First-principles data

crystal  symmetry  theory  result
Mg4Rh2In3  C2/m, no. 12  r²SCAN  4d-projected local density of states at the Fermi level per eV per rhodium atom 0.52; 5s-projected local density of states at the Fermi level per eV per indium atom 0.057; 5p-projected local density of states at the Fermi level per eV per indium atom 0.61
RbInAl2Cl8  R-3, no. 148  r2SCAN+rVV10  ΔEf -1.85 eV atom⁻¹
Cs2K4Cu2O5  C2, no. 5  r2SCAN+U  V/N 20.6 Å³/atom
LaPd9Bi2  P4/mmm  r²SCAN  interband imaginary permittivity ε″ at 3 eV 14; interband imaginary permittivity ε″ at 5 eV 8.1
ScMgZrRu  P4mm, no. 99  r²SCAN  electron occupation of the 3d subshell per scandium atom 1.9; occupied Sc 3d band center relative to the Fermi level -1.84 eV; electron occupation of the 4d subshell per zirconium atom 3.2; occupied Zr 4d band center relative to the Fermi level -1.98 eV; electron occupation of the 4d subshell per ruthenium atom 7.4; occupied Ru 4d band center relative to the Fermi level -2.52 eV
Na2LiPaSe4  P2/m, no. 10  HSE  calculated band gap 2.23 eV
Ca2Au4Al3Ge  P-4m2, no. 115  r²SCAN  interband imaginary permittivity ε″ at 3 eV 5.4; interband imaginary permittivity ε″ at 5 eV 5.5
C15H21NO3  P2_1, no. 4  r2SCAN+rVV10 shifted to the HSE06 gap  refractive index in the long-wavelength limit 1.69; high-frequency dielectric constant 2.87; n at 589 nm 1.72; double refraction at long wavelengths 0.096; birefringence at a wavelength of 589 nm 0.105; Abbe's number 30
K2NaVI6  R-3, no. 148  r2SCAN+U+rVV10  net magnetic moment μ 0.20 Bohr magnetons per atom
In2HfBr5Cl  I4mm, no. 107  r2SCAN+rVV10  ΔEf -1.31 eV atom⁻¹
Cu2Ge  Pnma, no. 62  r²SCAN  intraband plasma frequency 6.76 eV; square root of the mean-square Fermi velocity 8.87 ×10⁵ m/s; resistivity–mean free path product (ρλ) 10.0 ×10⁻¹⁶ Ω m²; ωp,min 6.00 eV; maximum Drude plasma frequency 7.28 eV; best-axis ρλ 8.83 ×10⁻¹⁶ Ω m²
Fr2BaAm2O7  I4/mmm  r2SCAN shifted to the HSE06 gap  direct optical absorption onset E_onset at 1 μm⁻¹ 2.80 eV; calculated E_onset − Eg 0.04 eV; direct optical absorption onset E_onset at 10 μm⁻¹ 3.83 eV; α_direct at λ = 589 nm 0.00 per μm; ideal solar cell efficiency for a 0.5 μm thick absorber with direct absorption only 6.7 %
MoPd4Pt5  P4/mmm, no. 123  r²SCAN  calculated band gap 0.00 eV
La2RuPt3Al4  P-4m2, no. 115  r²SCAN  EFG Vzz (La) 2.23 ×10²¹ V/m²; asymmetry parameter of the electric field gradient at La 0.46; absolute value of the nuclear quadrupole coupling constant of lanthanum 11.1 MHz; highest ν_NQR(La) 2.33 MHz; EFG Vzz (Ru) 9.04 ×10²¹ V/m²; asymmetry parameter of the electric field gradient at Ru 0.00
Y3Cu11Si4  P63/mmc  r²SCAN  V/N 14.4 Å³/atom
C14H18N12NiO8  P-1  r2SCAN+rVV10 shifted to the HSE06 gap  direct optical absorption onset E_onset at 1 μm⁻¹ 4.01 eV; calculated E_onset − Eg 0.33 eV; direct optical absorption onset E_onset at 10 μm⁻¹ 5.13 eV; α_direct at λ = 589 nm 0.00 per μm; ideal solar cell efficiency for a 0.5 μm thick absorber with direct absorption only 0.2 %